1. hexagonal La3Pt2NiIn3 (P-62m, no. 189), (10-10)-oriented surface, film thickness 13.1 Å: DFT-LDA (remark: doubtful: it includes the strain energy of another functional's geometry) surface energy γ 1.31 J/m^2
2. rhombohedral Mg4PtSi2 (R-3m, no. 166), (11-20)-oriented surface, film thickness 8.8 Å: r²SCAN+SOC (remark: doubtful: it includes the strain energy of another functional's geometry) surface energy γ 0.97 J/m^2
3. orthorhombic RuIrO4 (Cmmm, no. 65), (0 1 0)-oriented surface, film thickness 12.6 Å: LDA (VWN) (remark: doubtful: it includes the strain energy of another functional's geometry) surface energy γ 1.76 J/m^2
4. rhombohedral In3Te2 (R-3m, no. 166), (11-20)-oriented surface, film thickness 8.6 Å: PET-MAD-S 1.6 (machine-learned potential) surface energy γ 0.29 J/m^2
5. Mg4Au2Sn (R-3m), (10-11) surface, 11.9 Å film: DFT (PBEsol) surface energy γ 0.87 J/m^2
6. monoclinic Cu2HfSe3 (C2/m, no. 12), (1 1 0)-oriented surface, film thickness 7.5 Å: MACE-MPA-0 (machine-learned potential) surface energy γ 0.45 J/m^2
7. monoclinic Fe2Co2Al7 (C2/m, no. 12), (0 1 0)-oriented surface, film thickness 11.1 Å: HSE03 (remark: doubtful: it includes the strain energy of another functional's geometry) surface energy γ 1.81 J/m^2
8. rhombohedral ordered Cd0.2Zn0.8S0.4Te0.6 (R3m, no. 160), (11-20)-oriented surface, film thickness 4.2 Å: HSE06 hybrid DFT surface energy γ 0.20 J/m^2
9. ScRh2Si2 (I4/mmm), (100) surface, 3.9 Å film: DFT-LDA surface energy γ 2.33 J/m^2
10. Ca5Ag4Zn (P4/mmm), (110) surface, 10.3 Å film: r²SCAN+D4 surface energy γ 0.72 J/m^2
11. β-TaNO (P21/c), (100) surface, 9.8 Å film: DFT (PBEsol) surface energy γ 1.41 J/m^2
12. triclinic KHSe3 (P-1, no. 2), (1 0 0)-oriented surface, film thickness 18.9 Å: DFT-LDA (remark: doubtful: it includes the strain energy of another functional's geometry) surface energy γ 0.27 J/m^2
13. tetragonal Ta2WMn (P4/mmm, no. 123), (1 1 0)-oriented surface, film thickness 4.4 Å: WC (remark: doubtful: it includes the strain energy of another functional's geometry) surface energy γ 3.12 J/m^2
14. orthorhombic Zn3S2Se (Cmc21, no. 36), (1 1 0)-oriented surface, film thickness 7.6 Å: vdW-DF2 (remark: doubtful: it includes the strain energy of another functional's geometry) surface energy γ 0.41 J/m^2
15. Ni6SnTeSe (I4mm), (100) surface, 5.6 Å film: MACE-MPA-0 (machine-learned potential) (remark: doubtful: the cells may differ in a second way, such as a distortion that only some of them made, so their differences needn't come from the stated change) surface energy γ 1.00 J/m^2
16. HgZnTe2 (Pmn21), (100) surface, 4.4 Å film: HSE06 hybrid DFT surface energy γ 0.14 J/m^2
17. rhombohedral zinc selenide (R3m, no. 160), (11-20)-oriented surface, film thickness 4.0 Å: DFT (PBEsol) surface energy γ 0.33 J/m^2 [expt.: ZnSe (F-43m): surface energy = 0.6 J/m² ((110) face, fracture energy, fracture experiments)]
18. cubic NbNiCuAl (F-43m, no. 216), (1 1 0)-oriented surface, film thickness 6.3 Å: r2SCAN meta-GGA surface energy γ 2.01 J/m^2
19. monoclinic ScGaO3 (C2/c, no. 15), (0 0 1)-oriented surface, film thickness 10.6 Å: r2SCAN meta-GGA surface energy γ 1.45 J/m^2
20. trigonal Ga4NP2Sb (P3m1, no. 156), (11-20)-oriented surface, film thickness 7.6 Å: r²SCAN+D3(BJ)-ATM surface energy γ 0.31 J/m^2
21. tetragonal Hf3Fe2Cu (P4/mmm, no. 123), (1 1 0)-oriented surface, film thickness 10.9 Å: HSE06 hybrid DFT (remark: doubtful: it includes the strain energy of another functional's geometry) surface energy γ 2.31 J/m^2
22. monoclinic ordered CdSe0.5Te0.5 (Cm, no. 8), (0 1 0)-oriented surface, film thickness 4.5 Å: HSE06 hybrid DFT surface energy γ 0.19 J/m^2
23. rhombohedral sodium hydrosulfide (R3m, no. 160), (11-20)-oriented surface, film thickness 15.5 Å: HSE06 hybrid DFT surface energy γ 0.24 J/m^2
24. tetragonal Sc3PtNi2 (P4/mmm, no. 123), (1 0 1)-oriented surface, film thickness 12.0 Å: HISS (remark: doubtful: it includes the strain energy of another functional's geometry) surface energy γ 1.77 J/m^2
25. rhombohedral Ir3Sn4 (R-3m, no. 166), (10-11)-oriented surface, film thickness 7.1 Å: DFT (PBEsol) surface energy γ 1.09 J/m^2
26. orthorhombic SrMg4Ga2 (Cmmm, no. 65), (1 0 0)-oriented surface, film thickness 9.0 Å: optB88-vdW (remark: doubtful: it includes the strain energy of another functional's geometry) surface energy γ 0.88 J/m^2
27. orthorhombic ordered Cd0.6Hg0.4Te (Imm2, no. 44), (1 0 0)-oriented surface, film thickness 4.6 Å: PBEsol+D3 (remark: doubtful: it includes the strain energy of another functional's geometry) surface energy γ 0.36 J/m^2
28. BaRh2Ge2 (I4/mmm), (101) surface, 11.8 Å film: HSE06 hybrid DFT (remark: doubtful: it includes the strain energy of another functional's geometry) surface energy γ 1.28 J/m^2
29. monoclinic Sc3TaNb2C6 (C2/m, no. 12), (0 1 0)-oriented surface, film thickness 9.5 Å: vdW-DF2 (remark: doubtful: it includes the strain energy of another functional's geometry) surface energy γ 2.65 J/m^2
30. monoclinic Ti2W (P21/m, no. 11), (0 1 0)-oriented surface, film thickness 6.7 Å: r2SCAN meta-GGA surface energy γ 2.31 J/m^2
31. orthorhombic KCO2H (Cmcm, no. 63), (1 0 0)-oriented surface, film thickness 5.8 Å: HISS (remark: doubtful: it includes the strain energy of another functional's geometry) surface energy γ 0.26 J/m^2
32. tetragonal PbSnSe2 (P4/nmm, no. 129), (1 0 0)-oriented surface, film thickness 6.5 Å: MS0 (remark: doubtful: it includes the strain energy of another functional's geometry) surface energy γ 0.41 J/m^2